Computed values

HSE06 hybrid DFT gives CuBSSe in Cc, monoclinic (at 4 gigapascals) an electron band mass of 0.38 m₀.
HSE06 hybrid DFT gives Hg<sub>7</sub>MgS<sub>5</sub>Se<sub>3</sub> in P3m1, trigonal (remark: doubtful: it includes the strain energy of another functional's geometry) an E<sub>form</sub> of -0.4 eV per atom.
DFT (PBEsol) predicts that Cu<sub>3</sub>Co<sub>5</sub> in R-3m, rhombohedral (biaxially strained by +0.75% in the (0001) plane) has a volume of 11 Å3/atom.
GW (G0W0 from r²SCAN) gives HgCdMg<sub>4</sub>S<sub>6</sub> in P1, triclinic a calculated lowest direct bandgap of 3.622 eV.